cubic molybdenum ruthenium silicide (MoRuSi) (space group F-43m) was studied in GGA-PBE, where its density equals 7.642 g/cc, its average distance from each atom to its closest neighbor equals 2.514 Å, its a equals 5.805 Å and its average distance from the Ru site to its 8 nearest neighbors equals 2.514 Å.
monoclinic hafnium zirconium titanium oxide (HfZrTi2O8) (space group P2) (+0.5% strain applied along the [010] axis) was studied in GGA-PBEsol, where its directionally averaged hole effective mass (harmonic mean) equals 1.570 m_0, its strain energy per atom equals 0.089 meV/atom and its uniaxial stress (+ tensile, − compressive) equals 0.701 GPa.
PbSnZr2O6 (space group P4/mmm) was studied in GGA-PBE, where its formation enthalpy equals -2.40 eV per atom.
rhombohedral lithium vanadium selenide (LiVSe2) (space group R-3m) (pressure: 6 GPa) was studied in HSE, where its maximum site-projected spin moment equals 1.798 Bohr magnetons.